DFT results

## V2Co3 [I4/mmm]
DFT-PBEsol results
bulk modulus B: 239 GPa

## ordered Cs1.5Rb0.5S [No. 115]
PET-MAD-S 1.6 (machine-learned potential) results
bulk modulus B: 16 GPa

## ordered Rb0.75K0.25I [No. 65]
DFT-PBEsol results
bulk modulus B: 11 GPa

## ScNi4Zn [No. 216]
DFT-PBEsol results
bulk modulus B: 172 GPa

## AgScS2 [No. 156]
PET-OMAD-S (machine-learned potential) results
bulk modulus B: 76 GPa

## Cd2P2O7 [C2/m]
MACE-MPA-0 (machine-learned potential) results
bulk modulus B: 97 GPa

## BaCuZn2 [R3m]
PET-OMAD-S (machine-learned potential) results
bulk modulus B: 46 GPa

## PbAg2Se2 [No. 164]
DFT-PBEsol results
bulk modulus B: 62 GPa

## BaMg6Al2 [No. 123]
PET-MAD-S 1.6 (machine-learned potential) results
bulk modulus B: 37 GPa

## Al3InAsBi3 [No. 25]
DFT-PBEsol results
bulk modulus B: 46 GPa

## ordered In0.75Ga0.25Sb [No. 166]
PET-OMat-S (machine-learned potential) results
bulk modulus B: 48 GPa

## Al2ScPd2 [C2/m]
PET-MAD-S 1.6 (machine-learned potential) results
bulk modulus B: 101 GPa

## Au4SnIn [Cmmm]
PET-OMat-S (machine-learned potential) results
bulk modulus B: 81 GPa

## CsLiCdS2 [No. 156]
PET-MAD-S 1.6 (machine-learned potential) results
bulk modulus B: 35 GPa

## Ca2AgSi [Fm-3m]
hybrid DFT (HSE06) results
bulk modulus B: 46 GPa

## ordered MgAl1.5In1.5 [No. 21]
PET-OMat-S (machine-learned potential) results
bulk modulus B: 52 GPa